Calculated properties

Compound  Space group  System  Method  Remark  Result
the reaction SiClI* → SiCl* + I* on Si-terminated NiSi2(111)  -  -  harmonic transition-state theory on rev-vdW-DF2  this method missed its lab check on barriers; no saddle, as the path falls straight to the products  log₁₀ of the forward rate constant kf (s⁻¹) at 200 °C 12.9; log₁₀ of the forward rate constant kf (s⁻¹) at 300 °C 12.8; log₁₀ of the forward rate constant kf (s⁻¹) at 400 °C 12.7; log10 of the backward rate constant in site⁻¹ s⁻¹ at 300 °C and unit coverages 10.6
cadmoselite (CdSe)  -  Cd-site Gd (Gd_Cd)  r2SCAN+rVV10  -  Bader charge of the Gd atom in charge state +1 1.85 e
NF3 adsorbed on bare TiN(100)  -  coverage 0.86 per nm², reacted: split into N (on N and Ti) and 3 × F (on Ti), 3 F-N bonds opened  rev-vdW-DF2  the same calculation in r2SCAN+rVV10 missed its lab check; other products may be lower  E_ads for reactive adsorption from the gas phase (negative if exothermic) -9.73 eV
C  Fd-3m  Mo on C's site, charge +1, 1 unpaired electron, no free-carrier scattering, 1e20 defects/cm³, 300 K, relaxation-time approximation  HSE06 (partly with r2SCAN force constants) + T-matrix and Boltzmann transport  the same calculation in r2SCAN missed its lab check on dopants that give free carriers; leaves out scattering by the defect's spin or reorientation; rough, as its electronic state depends on the k-points  frequency at which the cumulative κL reaches 50% of its total 15 THz; Λph at 50% cumulative κph 83 nm
oxygen-vacancy–hydrogen complex near the interface of an amorphous HfO2 film on amorphous InGaZnO4  -  at a depth of 1.0 Å in amorphous InGaZnO4 from interface 1  hybrid DFT (HSE06)  one site in one model; the passivant doesn't stay bonded at the defect; includes a wider rearrangement of the stack; its depth differs with its charge; not checked against measurements  energy released on binding a free H atom, with the defect in charge state +1 both before and after 3.65 eV
amorphous phase of In-Ga-Zn-O with 2:1:1 cation stoichiometry  -  In atom (bonded to 6 O; 3.69 Å from the defect) at interstitial H (charge -1; as H on metal; nearest metals Ga at 1.6 Å, In at 2.1 Å, Ga at 2.9 Å, Ga at 3.3 Å and Ga at 3.7 Å)  DFT (r2SCAN)  not checked against measurements; a learned potential made the glass; usually not the lowest form at this charge; includes a lasting rearrangement of the glass; without the cell's charged background, about 0.2 eV higher per unit of positive charge; with the core hole its sign may differ  initial-state In 1s binding energy relative to the average for indium in the defect-free film -0.10 eV; defect-induced initial-state shift in the In 1s binding energy of the same atom -0.03 eV
a 6-atom Sn cluster on bare MgO(100)  -  lowest form found, unreacted with the surface  DFT-PBEsol  the same calculation in r2SCAN+rVV10 missed its lab check  island binding energy per atom with respect to well-separated adatoms (> 0 if bound) 1.64 eV; E_detach (one atom to an isolated adatom) 2.21 eV; dissociation energy into adsorbed 4-atom and 2-atom clusters 1.79 eV; dissociation energy into adsorbed 3-atom and 3-atom clusters 2.78 eV
a-SiO2 slab with 4.1 surface OH per nm²  -  reaction O-[C8H11O2Si]* + HfCp(NMe2)3 → O-Hf(C5H5)(NMe2)2* + [C8H11O2Si]NMe2 (HfCp(NMe2)3 = (cyclopentadienyl)tris(dimethylamido)hafnium) at a full inhibitor layer of trimethoxy(phenyl)silane (bound by SiPh(OMe)3 + H* → SiC8H11O2* + CH4O; 2.1 per nm²), 1.45 nm² of surface per supercell  r2SCAN+rVV10  not checked against measurements; one patch of a glass that a learned potential made; the slab has a lower form  ETS relative to the separated reactants 1.59 eV; barrier height measured from the adsorbed state 2.37 eV; energy of the adsorbed products relative to the separated reactants 0.73 eV; E(separated products) − E(separated reactants) -0.16 eV
Cu  Fm-3m  Rh on Cu's site at the coherent twin boundary on (111)  DFT (r2SCAN)  -  Bader charge on Rh at the site closest to the fault plane -0.42 e; nearest-neighbour distance of Rh at the site closest to the fault plane 2.557 Å; rhodium Bader net charge away from the fault (bulk-like site) -0.42 e; nearest-neighbor distance of Rh far from the fault 2.556 Å; defect relaxation volume away from the fault, in the bulk-like region 3.0 Å3
polar orthorhombic (Pca21) Hf0.5Zr0.5O2 with Si on 6.25% of the cation sites  -  (001) film at -3% biaxial strain, one quasi-random Hf15Zr15Si2O64 cell, single domain, axis 1 the long one and 3 along the polarization as counted from fluorite  DFT-PBEsol  not checked against measurements  elastic tensor component C44 86 GPa; elastic tensor component C55 95 GPa; elastic tensor component C66 135 GPa
a rearranged form of bare β-Ga2O3(010), after adsorbing 7.3 HCl per nm²  -  1.37 nm² cell  r2SCAN+rVV10  a rebuilt layer, which a real surface needn't reach; from a provisional projection  mean ICOHP per Cl–Ga bond, added Cl with 1 Ga neighbours -6.76 eV; mean BO(Cl–Ga) by ICOBI, added Cl bonded to 1 Ga 0.85
BCl3 adsorbed on the bare (111) facet of Ni  -  coverage 1.20 per nm², reacted: split into BCl2 (on Ni) and Cl (on Ni), 1 B-Cl bond opened  rev-vdW-DF2  the same calculation in r2SCAN+rVV10 missed its lab check; other products may be lower  E_ads for reactive adsorption from the gas phase (negative if exothermic) -1.85 eV
TaH2(NH2)Cp2 adsorbed on N-terminated ε-TaN(10-11)  -  -  r2SCAN+rVV10//rev-vdW-DF2  the same calculation in rev-vdW-DF2 missed its lab check  formation energy relative to Ta(s), CH4(g), NH3(g) and H2(g) 7.22 eV
aqueous-phase scission of the germanium–silicon bond in Ge(OH)3-SiH3 (a molecular model for SiGe) by the OH⁻ ion  -  microsolvated by 3 extra waters, 1 mol/L etchant, associative route  r2SCAN-D4/SMD//B3LYP-D4  this method missed its lab check  reactant-complex free energy at 25 °C, referenced to the free reactants -0.9 kJ/mol; first transition-state free energy referenced to the reactants at infinite separation (germanium–oxygen bond formation, 25 °C) 21.8 kJ/mol; ΔG(INT1, adduct) at 25 °C relative to separated reactants 7.4 kJ/mol; ΔG of TS2 vs. separated reactants (Ge–Si cleavage, 25 °C) 77.4 kJ/mol; relative Gibbs energy ΔG of INT2 (bond cleaved, incoming group bound to the central atom, 25 °C, separated reactants as zero) 70.1 kJ/mol; free energy of the H-transfer transition state TS3 relative to the isolated reactants at 25 °C 68.0 kJ/mol
gas-phase dissociation Ru(acac)2(CO)⁺ → Ru(acac)(CO)⁺ + acac  -  acac: acetylacetonato  ωB97M-V//ωB97X-D3(BJ)  not checked against measurements  ΔE_diss(0 K) 3.85 eV
amorphous Si2N2O (1.7 NH2/nm², 3.4 OH/nm², 3.4 NH/nm²)  -  reaction N-H* + RuO4 → N-RuO3(OH)*, lateral cell area 1.18 nm², under 10 Pa of gas  transition-state theory on HSE06-D3(BJ)//r2SCAN+rVV10  r2SCAN+rVV10 missed its lab check on sticking probabilities; an electron probably moves on adsorption; its edge-sharing tetrahedra may be unusually reactive; one patch of a glass that a learned potential made; the slab has a lower form; with estimated vibrations  log10 of the surface reaction rate constant relative to the adsorbed state, k in s⁻¹, T = 250 °C -2.0
substitutional hydrogen on an oxygen site, H_O, in amorphous indium gallium zinc oxide (In:Ga:Zn = 1:1:4)  -  charge state -1, H–Zn bond lengths 1.67, 1.79 and 2.04 Å, nearest H–O distance 2.36 Å  DFT (r2SCAN)  a learned potential made the glass; this method's wavenumbers just missed their lab check  highest-frequency H vibrational mode (harmonic) 1438 1/cm; Bader charge on H -0.43 e
4H-SiC  P63mc  Mn on Si's site, 4H polytype, charge +1, spin 1, on the hexagonal site of Si, about C3v symmetry, nucleus: C with 3 Si at 1.90 Å and 1 Mn at 1.92 Å, 1.92 Å from the atom with the most spin, mean of 4 alike  hybrid DFT (HSE06)  may be spin-contaminated  ¹³C hyperfine A-tensor eigenvalue closest to zero -23.2 MHz; A(¹³C) principal value (second largest in magnitude) -23.5 MHz; ¹³C hyperfine tensor eigenvalue with the largest absolute value -41.3 MHz; core-polarization contribution to the ¹³C isotropic hyperfine coupling constant 10.9 MHz
bare (0001)-oriented α-Al2O3 surface  -  etch step PF3(g) → F (on 1 Al) + PF2 (on 1 Al and 1 O) (PF3 breaking its P-F bond), simulation box with 1.37 nm² in-plane area  r2SCAN+rVV10  so low a frequency is only rough  TS imaginary frequency (lower bound) 119 1/cm
amorphous phase of In-Ga-Zn-O with 10:1:1 cation stoichiometry  -  O atom (bonded to 3 In and 1 Zn at 1.95 to 2.26 Å), quenched, defect-free, sample ID 2  r2SCAN with semicore states  such values missed their lab check; a learned potential made the glass  ¹⁷O C_Q -1.66 MHz
interstitial B in a stack of orthorhombic Hf0.5Zr0.5O2 between TiN(111) electrodes with 5.6 more O per nm²  -  N = 6.3×10¹³ cm⁻², 1.6 Å from the electrode's outermost plane at interface 1  DFT (r2SCAN)  one site in one model; the defect moves or rebonds away from this site; another form of the defect shifts it differently; the oxide holds a little charge at the Fermi level; only its sign was checked against measurements  electron barrier shift (positive for an increase in effective work function) 0.13 eV
gas-phase reaction HfCpBr3 → HfCpBr2 + Br  -  -  a collision-limit estimate on ωB97M(2)//PBE0-D3(BJ)  not checked against measurements  log₁₀ of the upper-bound high-pressure-limit rate coefficient in s⁻¹ at 200 °C -29.8; log₁₀ of the upper-bound high-pressure-limit rate coefficient in s⁻¹ at 300 °C -21.7; log₁₀ of the upper-bound high-pressure-limit rate coefficient in s⁻¹ at 400 °C -16.0
clean Cu2O(111) surface  -  ordered monolayer of the sulfonic acid C10H5F17O3S (R-SO3H → RSO3* + H*, R = 1H,1H,2H,2H-perfluorodecyl, H* on a surface anion), surface density 3.23 molecules per nm², 1 in each cell  optB88-vdW on rev-vdW-DF2 geometries  not checked against measurements; a non-stoichiometric surface may be more stable; includes a rearrangement of the surface  average reaction energy per adsorbate (uncoated surface and gas as reference, negative = favourable) -3.54 eV
reaction MoCl* → Mo* + Cl* on Mo/Si-terminated tetragonal MoSi2(110)  -  -  rev-vdW-DF2  this method puts whole depositions too far uphill  reaction energy with each species adsorbed separately 0.68 eV